Simulation summary

* Ru(0001), with a full layer of H in fcc hollows versus amorphous SiO2 with 4.1 OH per nm², initial uptake of HfCl4 after the inhibitor (dimethylamino)trimethylsilane (100 Pa; a layer with a one-molecule gap in each cell wherever it stays), precursor at 10 Pa: transition-state theory on r2SCAN+rVV10 (no better than guessing on published processes) (remark: this method missed its lab check on sticking probabilities; first steps on ideal surfaces, not a film's selectivity; one patch of a glass that a learned potential made; the limits are for a further step that takes 1 s or no time; the slab has a lower form; this approach missed its lab check on selectivity; uptake on SiO2 may be too high) lower limit of log10 of the uptake rate on H-covered Ru over that on SiO2 (150 °C) -13.8, lower limit of log10 of the uptake rate on H-covered Ru over that on SiO2 (250 °C) -13.6, upper limit of log10 of the uptake rate on H-covered Ru over that on SiO2 (150 °C) -9.5, upper limit of log10 of the uptake rate on H-covered Ru over that on SiO2 (250 °C) -7.7
* cubic Ni<sub>3</sub>Si (Pm-3m), V_Ni–F complex, F coordination: 1 Si + 2 Ni, incl. E<sub>f</sub> of the Ni vacancy, μ_F from F<sub>2</sub>(g), μ_Ni from elemental Ni: RPBE on rescaled r2SCAN geometries (remark: not checked against measurements) heat of solution without zero-point correction 1.23 eV, E<sub>sol</sub> incl. r2SCAN ZPE 1.25 eV
* reaction Ru(EtCp)(dmpd)* → Ru(dmpd)* + (EtCp)* on Ru(0001), dmpd: 2,4-dimethylpentadienyl: RPBE//rev-vdW-DF2 (remark: this method puts whole depositions too far uphill; an adsorbed state has a lower form, perhaps behind a barrier) reaction energy relative to isolated adsorbed species, without coadsorbate interactions -1.31 eV
* amorphous MoO3 with 4.1 OH per nm² (a model of molybdenum's native oxide), reaction O-H* + HfCp(OMe)3 → O-Hf(C5H5)(OMe)2* + MeOH (HfCp(OMe)3 = (cyclopentadienyl)trimethoxohafnium), 1.46 nm² cell, gas at 10 Pa: transition-state theory on optB88-vdW//r2SCAN+rVV10 (remark: r2SCAN+rVV10 missed its lab check on sticking probabilities; an upper limit; from a constrained structure, not a true saddle; includes a rearrangement of the surface; one patch of a glass that a learned potential made; with estimated vibrations) log10(r<sub>net</sub> / s⁻¹) per site at 150 °C, competing reactions neglected 3.5, log10(r<sub>net</sub> / s⁻¹) per site at 250 °C, competing reactions neglected 4.1, log10(r<sub>net</sub> / s⁻¹) per site at 350 °C, competing reactions neglected 3.9, log10(r<sub>net</sub> / s⁻¹) per site at 450 °C, competing reactions neglected 3.2
* the Σ57 (558)[1-10] symmetric tilt grain boundary in bcc Ta: r2SCAN + Landauer transport (remark: this method missed its lab check; may depend on the cell's size) RA product 0.586 fΩ m², average reflection probability R 50.2 %, Landauer–Büttiker conductance per unit area 0.8570 ×10¹⁵ S/m²
* wurtzite Al0.83Sc0.17N with Ga on 8.33% of the cation sites, stress-free, one quasi-random Al36Sc8Ga4N48 cell, single domain: PBEsol (remark: not checked against measurements) e33 1.94 C m⁻², e31 -0.69 C m⁻², e15 -0.31 C m⁻², effective thin-film piezoelectric coefficient e<sub>31</sub>,f -1.57 C m⁻²
* an adlayer of CH3CH(CH2)CH3 on Al-terminated Al3Ti(110), 1.4 nm² cell: r2SCAN+rVV10//rev-vdW-DF2 (remark: not checked against measurements; at best metastable in rev-vdW-DF2; may be far too high, as forms that rebuild the surface were set aside) ΔE<sub>f</sub> per adsorbate at 6.4 nm^-2 vs. CH<sub>4</sub>(g) and H<sub>2</sub>(g), mean 3.49 eV
* amorphous Ta<sub>2</sub>O<sub>5</sub> bearing 4.7 OH per nm², with adsorbed H<sub>2</sub>S, adsorbed as the whole molecule, 0.79 per square nanometre: rev-vdW-DF2//r2SCAN+rVV10 (remark: not checked against measurements; one small patch, and a learned potential made the glass; the surface is metastable, as it has a lower form) electronic adsorption energy ΔE<sub>ads</sub>, exothermic negative -0.54 eV
* wurtzite ZnO with Cd on 25% of the cation sites, (0001) film at +2% biaxial strain, one quasi-random Zn36Cd12O48 cell: r2SCAN+rVV10 (remark: not checked against measurements) lattice parameter a 3.386 angstrom, unit-cell dimension along the c axis 5.166 angstrom
* Ti(OEt)4 adsorbed on hydroxylated α-Al2O3(0001), with 15.3 bridging OH per nm², adsorbed as the whole molecule, 0.73 per square nanometre: r2SCAN+rVV10 (remark: not checked against measurements; counts from the monomer, though the vapour can be largely dimers) electronic adsorption energy ΔE<sub>ads</sub>, exothermic negative -1.61 eV
* intermediate in the aqueous cleavage of the Ge-Cl bond of Ge(OH)3-Cl by H2O2 (keeping its O-O bond), 3 further explicit waters, etchant at 1 mol/L, associative path; at this point: adduct: ωB97M-V/SMD//B3LYP-D4 Wiberg bond index (WBI) for the Ge-Cl bond to the departing group 0.56, IAO charge on the central Ge atom 1.61 e, IAO charge on the leaving Cl -0.54 e
* sublimation Zn2(C5Me5)2(s) → Zn2(C5Me5)2(g), P-1 molecular crystal with 2 formula units in the primitive unit cell: r2SCAN+rVV10//rev-vdW-DF2 (remark: the same calculation in rev-vdW-DF2 missed its lab check on differences between like compounds) E<sub>sub</sub> (no ZPE or thermal corrections) 141.6 kJ mol⁻¹, enthalpy change on sublimation at 298 K 138.1 kJ mol⁻¹